Computed values

DFT-PBEsol gives rhombohedral BiAlO₃ a shear modulus (Hill average) of 81.88 GPa, a Young's modulus (Hill average) of 205.9 GPa, an elastic constant C11 of 308.5 GPa, an elastic constant C12 of 121.9 GPa and an elastic constant C13 of 52.44 GPa.
DFT-PBEsol predicts that CoMn in Pm-3m (remark: without LO-TO splitting) has a top optical phonon of 274 cm-1.
DFT-r2SCAN gives Zr₃O₂S in P6₃/mmc a density of states within about 0.4 eV of the Fermi level of 0.481 states/eV per atom.
PET-OMat-S (machine-learned potential) gives Y₂RuNi₃ in R-3m a volume of 15.9 Å³/atom.
DFT-HSE06 gives CdScAsS in R3m a calculated band gap of 2.25 eV.
WC gives LaZnGa₂ in P4/mmm a density of states within about 0.2 eV of the Fermi level of 0.497 states/eV per atom and a mean Fermi velocity of 5.381 10⁵ m/s.
DFT-r2SCAN gives Sr₂SnPbBr₈ in C2/m a mean electron mass of 0.71 m_e.
optB86b-vdW predicts that CaCo₂BP in I4mm has an energy of formation of -0.67 eV/atom.
DFT-HSE06 gives SnZn₄Se₄Te in R3m a calculated band gap of 1.47 eV.
r²SCAN0 predicts that Ag₂CrInO₄ in C2/m (remark: not the ground state) has a calculated band gap of 3.18 eV.
DFT-PBEsol predicts that PdP₂O₆ in Pmna has a mean electronic relative permittivity of 3.219 and a long-wavelength refractive index (mean over directions) of 1.794.
EV93 gives MgCu₂SiS₂Se₂ in C2 a calculated band gap of 1.69 eV.